First-principles data

When the etch step (*O)3Si(CH3) + HF(g) → (*O)2SiF(CH3) + *OH (HF breaking the Si-O back bond) on α-cristobalite SiO2(101) with 4.9 Si-CH3 per nm² (1.63 nm² cell) is calculated with r2SCAN+rVV10 (remark: the saddle covers only a later part of the step), the Si-F distance at the transition state (a bond that the reaction forms) is 1.66 Å, the O-H distance at the transition state (a bond that the reaction forms) is 0.96 Å, the F-H distance at the transition state (a bond that the reaction breaks) is 1.88 Å and the Si-O distance at the transition state (a bond that the reaction breaks) is 2.26 Å.
When the etch step (*Si)(*SiH)2Si(CH3) + HF(g) → (*Si)(*SiH)SiF(CH3) + *SiH2 (HF breaking the Si-Si chain bond) on Si(110):H (1 H per top Si) (1.25 nm² slab model) is calculated with r2SCAN+rVV10, the Si-F distance at the transition state (a bond that the reaction forms) is 1.99 Å, the Si-H distance at the transition state (a bond that the reaction forms) is 1.67 Å, the F-H distance at the transition state (a bond that the reaction breaks) is 1.35 Å, the Si-Si distance at the transition state (a bond that the reaction breaks) is 2.70 Å and the lower bound on the transition state's imaginary frequency is 790 cm-1.